DFT results

| Crystal | Space group | Case | Functional | Remark | Result |
|---|---|---|---|---|---|
| RuPt4NiGe4 | Amm2 | - | HISS | - | density of states within about 0.4 eV of the Fermi level 0.339 states/eV per atom |
| Y4Bi3 | I-43d | Sb substituting for Bi, 1 in 12 | DFT-r2SCAN | - | density of states within about 0.4 eV of the Fermi level 0.925 states/eV per atom |
| Mn2Ag2AsS6 | #12 | (110)-oriented surface, film 15.2 angstroms in thickness | DFT (LDA) | not the ground state | density of states within about 0.2 eV of the Fermi level 0.387 states/eV per atom; spin polarisation near the Fermi level 0.40 %; largest spin moment on one atom 3.548 μB |
| TiNb2Ru6Al3 | #12 | point defect Cd_{Al} (site 2 of 2), 1 of 6 replaced | DFT-r2SCAN | - | lattice constant a 7.530 Å; lattice constant b 13.04 Å; lattice constant c 4.353 Å; mean distance from the doped site to its 8 nearest neighbours 2.733 Å; change in volume per atom 1.498 % |
| TiW7O16 | #1 | - | DFT-r2SCAN | - | density of states within about 0.4 eV of the Fermi level 0.274 states/eV per atom |
| In3AlN3P | P3m1 | (11-20) surface, 8.9 Å film | MS-PBEl | doubtful: it includes the strain energy of another functional's geometry | surface energy 0.40 J/m2 |
| CsRbAg2ZrTe4 | #3 | point defect Bi_{Te} (site 1 of 2), 1 of 16 replaced | mTASK | - | net spin moment of the cell 0.990 μB; largest spin moment on one atom 0.364 μB |
| CaNbO3 | #62 | - | DFT-r2SCAN | - | density of states within about 0.4 eV of the Fermi level 0.353 states/eV per atom |